Simulation summary

Compound	Space group	Theory	Remark	Formation energy per atom [eV atom⁻¹]
LaSe2	C2/m	GGA-PBEsol	-	-1.69
cubic SnGaCo	F-43m	rev-vdW-DF2	-	-0.13
orthorhombic Al5PtNbTi	Pmm2	r2SCAN meta-GGA	-	-0.57
tetragonal Sn2NiRuNb2	I-42d	MS1	doubtful: it includes the strain energy of another functional's geometry	-0.37
orthorhombic Al2Ca2S5	Ima2	r2SCAN meta-GGA	-	-1.73
orthorhombic Cu2SiS3	Cmc2_1	MACE-MPA-0 (machine-learned potential)	-	-0.45
tetragonal B2NP	P-4m2	DFT-LDA	-	-0.47
monoclinic Sn4Te4SeS	P2/m	r2SCAN meta-GGA	doubtful: it includes the strain energy of another functional's geometry	-0.26